| Formula | Space group | Functional | Result |
|---|---|---|---|
| PdMg<sub>3</sub>Y<sub>4</sub> | P4/mmm | r2SCAN | bulk modulus 51 GPa |
| C<sub>7</sub>H<sub>7</sub>N<sub>3</sub>O<sub>2</sub>S | P-1 | r2SCAN+rVV10 | distance to the next valence band 0.01 eV |